antipolar Pbca ZrO2 (010) slab in vacuum (4 cation layers), indices based on a 10.1 × 5.3 × 5.1 Å unit cell, bare surfaces by r2SCAN+rVV10 (remark: not checked against measurements; the k-mesh can miss a band edge) -> mean ionization potential (IP) of the top and bottom surfaces 8.16 eV, E_ea averaged over the two sides 4.47 eV, calculated band gap (counting any surface states) 3.69 eV
alpha-quartz SiO2, C_O-N_O complex, charge 0, spin 1/2, about C1 symmetry, nucleus: Si with 3 O at 1.62 to 1.64 Å and 1 C at 1.86 Å, 1.86 Å from the atom with the most spin by r2SCAN on HSE06 geometries (remark: the isotropic part lacks core polarization) -> ²⁹Si Fermi contact term 47.0 MHz, anisotropic ²⁹Si hyperfine constant b (A∥ = a + 2b) -1.74 MHz
heavily doped SiGe (F-43m) with 3.12% substitution of Ge by Bi ([Bi] = 7.3×10²⁰ cm⁻³), ordered alloy, neutral dopants in a periodic supercell, undoped r2SCAN lattice parameters, without SOC by HSE06 on r2SCAN geometries (remark: this method missed its lab check) -> calculated E_g(doped) − E_g(undoped), taken between host-like band edges -0.072 eV
solution-phase exchange [TeOF2(OH)3]⁻ + HF ⇄ [TeOF3(OH)2]⁻ + H2O (solvent: water) by LC-ωPBE-D3(BJ)/SMD//B3LYP-D4 with no outer waters (remark: not checked against measurements, and ωB97M-V/SMD's mean absolute error on binding constants is 8.1 log units) -> log10(K_eq) at T = 25 °C 4.1
CH2CHC(ads) → CHCHC(ads) + H(ads) on Si-terminated IrSi(011) (axes b < a < c) by harmonic transition-state theory on rev-vdW-DF2 (remark: this method missed its lab check on barriers) -> log10 of the forward rate constant in s⁻¹ at 200 °C 5.5, log10 of the forward rate constant in s⁻¹ at 300 °C 6.8, log10 of the forward rate constant in s⁻¹ at 400 °C 7.7, base-10 logarithm of the per-site reverse rate constant in s⁻¹ at 300 °C and unit coverages 7.8
gaseous Mo(vinyl)F5, name: pentafluoro(vinyl)molybdenum by binary-encounter-Bethe (BEB) theory on Hartree-Fock orbitals with an ωB97M-V threshold (remark: not checked against measurements; Hartree-Fock's electronic state may differ from DFT's) -> total ionisation cross section σ_ion for 12 eV electrons 0.0875 Å², total ionisation cross section σ_ion for 15 eV electrons 0.483 Å², total ionisation cross section σ_ion for 20 eV electrons 1.65 Å², total ionisation cross section σ_ion for 30 eV electrons 5.36 Å², total ionisation cross section σ_ion for 50 eV electrons 9.46 Å², total ionisation cross section σ_ion for 70 eV electrons 11.2 Å²
vapor-phase oxidative insertion of the acetylacetonate complex Rh(acac) into HI yielding RhH(acac)I, acac: acetylacetonate by ωB97X-D3(BJ) -> q_Hirshfeld(Rh) in the product 0.41 e
dissociation of adsorbed CH2CCC into adsorbed CHCCC and H on Ru(0001) by RPBE//rev-vdW-DF2 -> reaction barrier measured from the adsorbed reactant 0.72 eV
a bilayer of WSSe (Se-W-S from the bottom) on MoSe2 in AbA BcB stacking, sites lettered from the bottom, anions in capitals, strained to a common lattice by optB86b-vdW (remark: not checked against measurements) -> electrostatic potential jump from the vacuum below to the vacuum above -725.3 mV, rigid-layer shear mode frequency 16.0 cm^-1, wavenumber of the rigid-layer breathing mode 27.6 cm^-1
gas-phase reaction In(acac)3 + NH3 → In(NH2)(acac)2 + Hacac, acac: acetylacetonato by transition-state theory on ωB97M(2)//ωB97M-V (remark: not checked against measurements; the saddle lies below the separated products; the barrier from the reactants' complex may be much higher) -> log10 of the pseudo-first-order rate coefficient (s⁻¹) at 200 °C under 100 Pa of the co-reactant -7.2, log10 of the pseudo-first-order rate coefficient (s⁻¹) at 300 °C under 100 Pa of the co-reactant -5.5, log10 of the pseudo-first-order rate coefficient (s⁻¹) at 400 °C under 100 Pa of the co-reactant -4.3
ZnInGaO4 (space group R3m), B_In, ordered model, charge state 0, off-center B after relaxation, akin to a vacancy–interstitial complex, defect density 1e20 cm^-3, orientational average by r2SCAN + T-matrix and Boltzmann transport (remark: this method missed its lab check; the real, disordered material conducts heat much less well) -> κ_lat at 300 K with the defects modeled as pure mass disorder 22.9 W/m-K, lattice thermal conductivity at 300 K with defect scattering from force-constant changes only 17.0 W/m-K
TiN(111)–amorphous HfO2–TiN(111) junction with O added at an areal density of 5.2 nm⁻², N atom (bonded to 6 Ti at 2.12 to 2.16 Å; 3.6 Å into the electrode from the electrode's outer plane) in a stack by LAK ΔSCF on r2SCAN geometries (remark: atoms' shifts narrowly missed their lab check; one small model of the interface; the stack has a lower, rebuilt form) -> N 1s binding energy relative to the Fermi level, calibrated to one measured line 396.99 eV, N 1s binding energy shift relative to the average peak position in the electrode interior 0.00 eV